First-principles data

r2SCAN predicts that phosphorus occupying an indium lattice site near the interface of Al2O3 on In-terminated InP(001) (0.4 Å into the InP from interface 1, the upper cation-terminated (001) face of InP against Al2O3, at a site bonded to 3 O + 2 P) (remark: one site in one model; includes a wider rearrangement of the stack; a charge may be bound only by the small cell; the same calculation in HSE06 missed its lab check) has a Fermi level position above the InP VBM where the stable charge state changes between +2 and 0 of 0.64 eV.